DFT results

RPA@r²SCAN gives rhombohedral TaScN₂ (R3m) (remark: doubtful: it includes the strain energy of another functional's geometry) an E_form of -1.66 eV per atom.